rev-vdW-DF2 run on Al(dmap)(CH3)2 adsorbed on Al-terminated θ-CuAl2(001) precovered with 10.9 O per nm², 1.83 nm² cell, dmap: 1-dimethylamino-2-propoxide (remark: the surface itself rearranges; the layer rearranges into a lower form than its reference) finished: internal C-O bond length of the adsorbate = 1.43 Å, r_max(C–N), adsorbate-internal bonds = 1.52 Å
rev-vdW-DF2 run on Ru(C2H5)(CO) adsorbate on Ru(10-15) finished: internal C-O bond length of the adsorbate = 1.19 Å
rev-vdW-DF2 run on Al(CH3CH(CH2)CH3)(CH3O)* on Al-terminated Al3Ta(110) finished: internal C-O bond length of the adsorbate = 1.44 Å
rev-vdW-DF2 run on SiOCH(CH2N(CH3)2)(CH3) at the Si-terminated NiSi2 (111) surface finished: internal C-O bond length of the adsorbate = 1.47 Å, internal O-Si bond length of the adsorbate = 1.98 Å
rev-vdW-DF2 run on Al(CH3CH(CH3)O)(N(CH3)2)2 adsorbed on Al-terminated Al3Ti(110) finished: internal C-O bond length of the adsorbate = 1.46 Å, internal Al-N bond length of the adsorbate = 1.99 Å, r_max(C–N), adsorbate-internal bonds = 1.48 Å